{"compound": "MgScZr2", "space_group": "P4mm, #99", "method": "DFT (r2SCAN)", "ΔH_f [eV per atom]": -0.01}
{"compound": "Ba2Au3Ge", "space_group": "Pmm2, #25", "method": "hybrid DFT (HSE06)", "ΔH_f [eV per atom]": -0.66}
{"compound": "Cu2Al4AsPSe4", "space_group": "C222, #21", "method": "rSCAN", "remark": "doubtful: it includes the strain energy of another functional's geometry", "ΔH_f [eV per atom]": -0.73}
{"compound": "LaCe5CoSn2", "space_group": "Amm2", "method": "DFT-PBEsol", "ΔH_f [eV per atom]": -0.32}
{"compound": "Cd8Zr3TiO16", "space_group": "P2, #3", "method": "vdW-DF-cx", "remark": "doubtful: it includes the strain energy of another functional's geometry", "ΔH_f [eV per atom]": -2.29}
{"compound": "TaV2Ni6Zn3", "space_group": "Cmmm", "method": "MS-PBEl", "ΔH_f [eV per atom]": -0.24}
{"compound": "ZnGeN2", "space_group": "R3m, #160", "method": "DFT-PBEsol", "ΔH_f [eV per atom]": -0.12}
{"compound": "Na3BaCa2Sb2Bi", "space_group": "Amm2, #38", "method": "PET-OMAD-S+D3(BJ) (machine-learned potential)", "ΔH_f [eV per atom]": -0.83}
{"compound": "Sr2ZnNBi", "space_group": "P21/m, #11", "method": "vdW-DF-cx", "remark": "doubtful: it includes the strain energy of another functional's geometry", "ΔH_f [eV per atom]": -0.88}
{"compound": "Hf2VMo3Si3", "space_group": "Amm2, #38", "method": "DFT (r2SCAN)", "ΔH_f [eV per atom]": -0.55}
{"compound": "YLu3Zn4P4O4", "space_group": "Pm, #6", "method": "DFT (r2SCAN)", "ΔH_f [eV per atom]": -2.06}
{"compound": "Ta3NbO6", "space_group": "P-1", "method": "DFT-PBEsol", "ΔH_f [eV per atom]": -2.49}